First-principles data

Compound, Symmetry, Case, Functional, Result
Hf8C5, R-3m, +2% biaxial strain in the (0001) plane, SevenNet-0 (machine-learned potential), energy relative to the unstrained structure 11.22 meV atom⁻¹; direction-averaged in-plane stress σ_ip (positive for tension) 5.743 GPa
CsAu3Se2, P-3m1, -0.75% biaxial strain in the (10-10) plane, r²SCAN, energy relative to the unstrained structure 0.155 meV atom⁻¹; direction-averaged in-plane stress σ_ip (positive for tension) -0.105 GPa
InGaCl2Br2, C2/m, +2% biaxial strain in the (100) plane, rev-vdW-DF2, energy relative to the unstrained structure 2.969 meV atom⁻¹; direction-averaged in-plane stress σ_ip (positive for tension) 0.953 GPa
GeSnSe4, -, "sheet, +0.8% biaxial strain in its plane", SevenNet-l3i5+D3(BJ) (machine-learned potential), energy relative to the unstrained structure 1.213 meV atom⁻¹; mean normal membrane stress (tension positive) 0.590 N/m
alpha-Cr2O3, -, +1% biaxial strain in the (11-20) plane, PET-OMat-S (machine-learned potential), energy relative to the unstrained structure 2.152 meV atom⁻¹; direction-averaged in-plane stress σ_ip (positive for tension) 3.341 GPa
CrMoN2 (chromium molybdenum nitride), P-3m1, "+2% biaxial strain in the (0001) plane, other dimensions held", MACE-MPA-0 (machine-learned potential), energy relative to the unstrained structure 19.10 meV atom⁻¹; direction-averaged in-plane stress σ_ip (positive for tension) 15.29 GPa
ordered Cd0.5Hg0.5S0.25Te0.75, Pm, +1.2% biaxial strain in the (100) plane, PBE+D3(BJ), energy relative to the unstrained structure 0.939 meV atom⁻¹; direction-averaged in-plane stress σ_ip (positive for tension) 0.402 GPa
T2-V5B2Si, -, +2% uniaxial strain along [110], MACE-MPA-0 (machine-learned potential), energy relative to the unstrained structure 4.638 meV atom⁻¹; σ_uniaxial (tensile > 0) 6.549 GPa